Calculated properties

c-silicon, C_Si–Fᵢ pair, charge 0, spin 1/2, about Cs symmetry, nucleus: Si with 4 Si at 2.33 to 2.36 Å, 3.47 Å from the atom with the most spin, mean of 2 alike | DD-PBE0 on HSE06 geometries (remark: this charge is never the stable one; probably depends on the cell's size; the isotropic part lacks core polarization) | isotropic ²⁹Si hyperfine coupling a: -17.8 MHz | axial ²⁹Si hyperfine coupling b (A∥ = a + 2b): -0.27 MHz
alpha-quartz silica, V_O–V_O pair, charge +1, spin 1/2, about C1 symmetry, nucleus: Si with 4 O at 1.61 to 1.62 Å, 3.07 Å from the atom with the most spin | DD-PBE0 on HSE06 geometries (remark: this charge is never the stable one; the isotropic part lacks core polarization) | isotropic ²⁹Si hyperfine coupling a: -21.8 MHz | axial ²⁹Si hyperfine coupling b (A∥ = a + 2b): -1.72 MHz
beta-silicon nitride, point defect V_Si, charge -1, spin 1/2, about C1 symmetry, nucleus: Si with 4 N at 1.69 to 1.74 Å, 1.69 Å from the atom with the most spin | HSE06 (remark: the isotropic part lacks core polarization) | isotropic ²⁹Si hyperfine coupling a: 24.6 MHz | axial ²⁹Si hyperfine coupling b (A∥ = a + 2b): -2.57 MHz
4H-silicon carbide (No. 186), B_C–B_C pair, 4H polytype, charge -1, spin 1/2, on the quasi-cubic site of C and the quasi-cubic site of C, about Cs symmetry, nucleus: Si with 3 C at 1.89 to 1.90 Å and 1 B at 1.92 Å, 1.92 Å from the atom with the most spin, mean of 2 alike | HSE06 (remark: the isotropic part lacks core polarization) | isotropic ²⁹Si hyperfine coupling a: 13.5 MHz | axial ²⁹Si hyperfine coupling b (A∥ = a + 2b): 0.43 MHz
sinoite (disilicon dinitride oxide), V_N–V_Si pair, charge +1, spin 1, about C1 symmetry, nucleus: Si with 2 O at 1.63 to 1.64 Å and 2 N at 1.72 to 1.93 Å, part of the defect, 3.31 Å from the atom with the most spin | DD-PBE0 on HSE06 geometries (remark: the isotropic part lacks core polarization) | isotropic ²⁹Si hyperfine coupling a: -7.88 MHz | axial ²⁹Si hyperfine coupling b (A∥ = a + 2b): -1.58 MHz
HfSiO4 (I41/amd), Al on Si's site, charge 0, spin 1/2, about Cs symmetry, nucleus: Si with 4 O at 1.62 to 1.64 Å, 3.95 Å from the atom with the most spin | PBEsol on HSE06 geometries (remark: a lower, rearranged state exists; the isotropic part lacks core polarization) | isotropic ²⁹Si hyperfine coupling a: 0.71 MHz | axial ²⁹Si hyperfine coupling b (A∥ = a + 2b): -0.13 MHz
zinc-blende SiGe (F-43m), P on Si's site next to interstitial H, an ordered alloy, charge +1, spin 1/2, about C3v symmetry, nucleus: Si with 4 Ge at 2.36 to 2.40 Å, 2.36 Å from the atom with the most spin, mean of 3 alike | r2SCAN on HSE06 geometries (remark: this charge is never the stable one; the isotropic part lacks core polarization) | isotropic ²⁹Si hyperfine coupling a: 8.15 MHz | axial ²⁹Si hyperfine coupling b (A∥ = a + 2b): -1.11 MHz